First-principles data

[r2SCAN] RbBiSTe [R3m]: average volume per atom = 34 Å^3/atom
[OFR2] InAlCo₂O₈ [P1̄, triclinic], moments aligned ferromagnetically: mean density of states in a window of roughly ±0.4 eV centred on E_F = 0.415 states/eV per atom, spin polarization near E_F = -82.13 %, largest local spin magnetic moment μ_spin = 0.826 Bohr magnetons
[PBEsol+D4] AuCs₂H₅ [I4mm, tetragonal], under biaxial strain of -1% in the (001) plane: m_h* (harmonic average over directions) = 1.139 m0, energy relative to the unstrained structure = 0.221 meV atom⁻¹, mean in-plane normal stress in the tension-positive convention = -0.168 GPa
[PBEsol] Ni₃Cu₃Mo₂ [P6̄m2, hexagonal]: mean density of states in a window of roughly ±0.2 eV centred on E_F = 1.293 states/eV per atom
[r2SCAN] Sn₂NiCu₃Au₂ [Amm2, orthorhombic]: B_0 = 119 GPa
[PBEsol] AlCo₃MoTi₃ [P6̄m2, hexagonal]: average volume per atom = 13 Å^3/atom
[SevenNet-l3i5 (machine-learned potential)] ZrHgF₆ [P3̄1c, trigonal]: formation energy per atom = -2.9 eV/atom
[r2SCAN] Ga₂IrHf₅ [I4/mmm, tetragonal]: B_0 = 135 GPa
[r2SCAN] ScInAl2N4 [P3m1]: m_h* (harmonic average over directions) = 0.767 m0
[LDA] AlCsAsH [P3m1, trigonal], under biaxial strain of +2.4% in the (0001) plane: m_h* (harmonic average over directions) = 1.427 m0, energy relative to the unstrained structure = 7.116 meV atom⁻¹, mean in-plane normal stress in the tension-positive convention = 2.098 GPa
[PET-OMAD-S (machine-learned potential)] SnCd₂SiP₄ [I4̄, tetragonal]: elastic stiffness constant C44 = 42.62 GPa, ν_VRH = 0.304, longitudinal sound speed in the polycrystalline material = 5.067 km s⁻¹, polycrystalline transverse sound velocity = 2.691 km s⁻¹, Debye characteristic temperature from elastic data = 315.1 K
[HSE06] CdSnO3 [R-3], R-3 order with 62% unlike pairs (remark: doubtful: it includes the strain energy of another functional's geometry): energy measured from that of the R3̄ ordering with an unlike-pair fraction of 25% = 147.2 meV atom⁻¹